DFT results

Within DFT (r2SCAN), HfB2 (space group P6/mmm) (AlB2-type structure, in tension along [10-10], other stresses relaxed) is found to have an effective elastic modulus of the slowest sound wave at tensile strain ε = 10% of 41.1 GPa.
Within DFT (r2SCAN), cobalt aluminide (CoAl) (space group Pm-3m, no. 221) (sheared along [11-1] on (123), cell otherwise free to relax) (remark: run without spin, though a magnetic state lies lower at the highest stress) is found to have a minimum acoustic wave modulus ρv_min² (21% shear strain) of 13.9 GPa.
Within DFT (PBEsol), cobalt (Co) (space group P6_3/mmc, no. 194) (under uniaxial tension along [0001], all other stress components relaxed) is found to have an effective elastic modulus of the slowest sound wave at tensile strain ε = 7.5% of 61.4 GPa and an effective elastic modulus of the slowest sound wave at tensile strain ε = 10% of 46.9 GPa.
TiSi2 (space group Cmcm) (C49 structure, axes a < c < b, in tension along [100], other stresses relaxed) was studied in DFT (r2SCAN), where its effective elastic modulus of the slowest sound wave at tensile strain ε = 10% equals 51.0 GPa and its effective elastic modulus of the slowest sound wave at tensile strain ε = 12.5% equals 13.9 GPa.
Within DFT (r2SCAN), dinickel silicide (Ni2Si) (space group Pnma, no. 62) (Co2Si-type, b < a < c, (010)[001] shear, all other stress components relaxed) is found to have a minimum acoustic wave modulus ρv_min² (14% shear strain) of 11.6 GPa.
Within DFT (r2SCAN), platinum dialuminide (PtAl2) (space group Fm-3m, no. 225) (CaF2-type, [100] compression, all other stresses relaxed to zero) (remark: past the first instability in r2SCAN) is found to have a lowest elastic wave modulus when strained 12% in compression of -17.6 GPa, a lowest elastic wave modulus when strained 20% in compression of -137.5 GPa and a lowest elastic wave modulus when strained 30% in compression of -153.7 GPa.
Within DFT (r2SCAN), dititanium nitride (Ti2N) (space group P4_2/mnm, no. 136) (anti-rutile-type structure, in tension along [100], other stresses relaxed) is found to have an effective elastic modulus of the slowest sound wave at tensile strain ε = 22.5% of 27.8 GPa.
molybdenum disulfide (MoS2) (space group P6_3/mmc, no. 194) (2H, relaxed (pure) shear in the (0001)[2-1-10] system) was studied in r2SCAN+rVV10, where its minimum acoustic wave modulus ρv_min² (6.1% shear strain) equals 2.1 GPa.
Within DFT (r2SCAN), Ru (space group Fm-3m) (in compression along [110], other stresses relaxed) is found to have a lowest elastic wave modulus when strained 4% in compression of 118.0 GPa and a lowest elastic wave modulus when strained 6% in compression of 118.4 GPa.
Within DFT (r2SCAN), iron monoaluminide (FeAl) (space group Pm-3m, no. 221) (under uniaxial tension along [111], all other stress components relaxed) (remark: a lower, probably false magnetic state was set aside; run without spin, though a magnetic state lies lower at the highest stress) is found to have an effective elastic modulus of the slowest sound wave at tensile strain ε = 12.5% of 45.7 GPa and an effective elastic modulus of the slowest sound wave at tensile strain ε = 15% of 31.8 GPa.
Within DFT (r2SCAN), BaF2 (space group Fm-3m) (fluorite-type structure, in shear on (111) along [11-2], other stresses relaxed) (remark: past the first instability in r2SCAN) is found to have a minimum acoustic wave modulus ρv_min² (28% shear strain) of 4.5 GPa, a minimum acoustic wave modulus ρv_min² (31.5% shear strain) of -0.4 GPa and a minimum acoustic wave modulus ρv_min² (35% shear strain) of -5.9 GPa.
Within DFT (r2SCAN), HfC (space group Fm-3m) (in shear on (111) along [11-2], other stresses relaxed) is found to have a minimum acoustic wave modulus ρv_min² (14% shear strain) of 119.6 GPa and a minimum acoustic wave modulus ρv_min² (17.5% shear strain) of 95.7 GPa.